First-principles data

formula & case & functional & remark & Ge 3d5/2 BE (vs. E$_{vac}$ of the adsorbate-free surface, one-point calibration to experiment) [eV] & XPS chemical shift of Ge 3d5/2 from the substrate component [eV] \\
\hline
clean Ge(100)-p(2×2) surface with asymmetric dimers & surface Ge atom (bonded to H and 3 Ge; 0.7 Å below the adsorbate-free surface's top heavy atom) beside intact adsorbed SiH3(NiPr2), surface concentration Γ = 0.78 nm⁻² & HSE06 ΔSCF on r2SCAN+rVV10 geometries & its lab check passed, but had no case like this; a 3p hole stands in for the 3d one & 34.24 & 0.42 \\